{"formula": "CaMnWO6", "sg": "P312", "xc": "DFT-HSE06", "net magnetic moment μ [μB/atom]": 0.3}
{"formula": "Ca2VO4", "sg": "I4/mmm", "xc": "DFT-PBEsol", "net magnetic moment μ [μB/atom]": 0.1}
{"formula": "YMnTiSn2", "sg": "I-4m2", "xc": "mBEEF", "remark": "doubtful", "net magnetic moment μ [μB/atom]": 0.3}
{"formula": "Pt3Mn4", "sg": "R3", "case": "at 5 GPa", "xc": "DFT-r2SCAN", "remark": "not the ground state", "net magnetic moment μ [μB/atom]": 2.4}